Crystal, System, Functional, Remark, "log10 uptake-rate ratio, Mo(110) over SiOCH, at 250 °C (lower bound)", "Upper bound for the uptake rate on Mo(110) relative to that on SiOCH, as log10, at 250 °C"
"bare Mo(110) vs. methylated amorphous SiO2 standing in for SiOCH, σ(Si-CH3) = 2.8 nm⁻², σ(OH) = 1.4 nm⁻²", "initial uptake of MoCl5 after the inhibitor aniline (100 Pa; a full layer wherever it stays), gas-phase precursor at a pressure of 10 Pa", transition-state theory on rev-vdW-DF2//r2SCAN+rVV10 (no better than guessing on published processes), "this method missed its lab check on sticking probabilities; first steps on ideal surfaces, not a film's selectivity; one patch of a glass that a learned potential made; the limits are for a further step that takes 1 s or no time; the slab may have a lower form; this approach missed its lab check on selectivity; uptake on SiOCH is rough", 1.3, 4.2